Pd3P2Se6S2 (No. 164), electrons in the conduction band
functional: HSE06 with spin–orbit coupling
Seebeck coefficient at 300 K (doping 1e+18 per cm³): -462 μV/K
Seebeck coefficient at 300 K (doping 1e+19 per cm³): -267 μV/K
Seebeck coefficient at 300 K (doping 1e+20 per cm³): -94 μV/K
Seebeck coefficient at 300 K (doping 1e+21 per cm³): -47 μV/K

InSiSe3 (No. 162), electrons in the conduction band
functional: r2SCAN with spin–orbit coupling
Seebeck coefficient at 300 K (doping 1e+18 per cm³): -258 μV/K
Seebeck coefficient at 300 K (doping 1e+19 per cm³): -97 μV/K
Seebeck coefficient at 300 K (doping 1e+20 per cm³): -63 μV/K

LiGaW2O8 (P2/c), electrons
functional: r2SCAN with spin–orbit coupling
remark: The electrons are so heavy that they may hop rather than move in bands, which the calculation assumes
Seebeck coefficient at 300 K (doping 1e+18 per cm³): -707 μV/K
Seebeck coefficient at 300 K (doping 1e+19 per cm³): -508 μV/K
Seebeck coefficient at 300 K (doping 1e+20 per cm³): -313 μV/K
Seebeck coefficient at 300 K (doping 1e+21 per cm³): -133 μV/K

NaSCN·2H2O (C2/c), holes
functional: r2SCAN with spin–orbit coupling
Seebeck coefficient at 300 K (doping 1e+18 per cm³): 665 μV/K
Seebeck coefficient at 300 K (doping 1e+19 per cm³): 466 μV/K
Seebeck coefficient at 300 K (doping 1e+20 per cm³): 267 μV/K
Seebeck coefficient at 300 K (doping 1e+21 per cm³): 71 μV/K

PrTeCl (No. 129), free holes
functional: DFT-HSE06
Seebeck coefficient at 300 K (doping 1e+18 per cm³): 505 μV/K
Seebeck coefficient at 300 K (doping 1e+19 per cm³): 309 μV/K
Seebeck coefficient at 300 K (doping 1e+20 per cm³): 134 μV/K
Seebeck coefficient at 300 K (doping 1e+21 per cm³): 20 μV/K

scandium(III) selenide (No. 12), free holes
functional: HSE06 with spin–orbit coupling
Seebeck coefficient at 300 K (doping 1e+18 per cm³): 439 μV/K
Seebeck coefficient at 300 K (doping 1e+19 per cm³): 247 μV/K
Seebeck coefficient at 300 K (doping 1e+20 per cm³): 90 μV/K
Seebeck coefficient at 300 K (doping 1e+21 per cm³): 25 μV/K

strontium magnesium zinc fluoride (SrMgZnF6) (No. 163), free holes
functional: HSE06 with spin–orbit coupling
remark: The holes are so heavy that they may hop rather than move in bands, which the calculation assumes
Seebeck coefficient at 300 K (doping 1e+18 per cm³): 815 μV/K
Seebeck coefficient at 300 K (doping 1e+19 per cm³): 617 μV/K
Seebeck coefficient at 300 K (doping 1e+20 per cm³): 419 μV/K
Seebeck coefficient at 300 K (doping 1e+21 per cm³): 223 μV/K

calcium gallium tantalum oxide (CaGaTaO5) (No. 15), electrons in the conduction band
functional: HSE06 with spin–orbit coupling
Seebeck coefficient at 300 K (doping 1e+18 per cm³): -482 μV/K
Seebeck coefficient at 300 K (doping 1e+19 per cm³): -288 μV/K
Seebeck coefficient at 300 K (doping 1e+20 per cm³): -121 μV/K
Seebeck coefficient at 300 K (doping 1e+21 per cm³): -57 μV/K

barium vanadium nitride (Ba2VN3) (No. 64), free holes
functional: r2SCAN with spin–orbit coupling
Seebeck coefficient at 300 K (doping 1e+18 per cm³): 562 μV/K
Seebeck coefficient at 300 K (doping 1e+19 per cm³): 366 μV/K
Seebeck coefficient at 300 K (doping 1e+20 per cm³): 182 μV/K
Seebeck coefficient at 300 K (doping 1e+21 per cm³): 84 μV/K

Ba2PCl (No. 166), electrons in the conduction band
functional: HSE06 with spin–orbit coupling
Seebeck coefficient at 300 K (doping 1e+18 per cm³): -508 μV/K
Seebeck coefficient at 300 K (doping 1e+19 per cm³): -312 μV/K
Seebeck coefficient at 300 K (doping 1e+20 per cm³): -134 μV/K
Seebeck coefficient at 300 K (doping 1e+21 per cm³): -34 μV/K

vanadium zinc nitride (V3Zn2N) (No. 213), electrons in the conduction band
functional: r2SCAN with spin–orbit coupling
remark: The undoped crystal's own electrons and holes change the coefficient by 10 μV/K or more up to 10²¹ per cm³ at 300 K, up to 10²¹ at 600 K and up to 10²¹ at 900 K, and the second set's often at heavier doping and lower temperature too. Those values, of which some even have their sign reversed, hang on the overlap, and on giving electrons and holes the same relaxation time. r2SCAN can close a real gap. HSE06 gives these bands no gap
Seebeck coefficient at 300 K (doping 1e+18 per cm³): -37 μV/K
Seebeck coefficient at 300 K (doping 1e+19 per cm³): -37 μV/K
Seebeck coefficient at 300 K (doping 1e+20 per cm³): -39 μV/K
Seebeck coefficient at 300 K (doping 1e+21 per cm³): -40 μV/K

lanthanum bismuth indium oxide (La2BiInO7) (No. 74), free holes
functional: HSE06 with spin–orbit coupling
Seebeck coefficient at 300 K (doping 1e+18 per cm³): 543 μV/K
Seebeck coefficient at 300 K (doping 1e+19 per cm³): 347 μV/K
Seebeck coefficient at 300 K (doping 1e+20 per cm³): 165 μV/K
Seebeck coefficient at 300 K (doping 1e+21 per cm³): 54 μV/K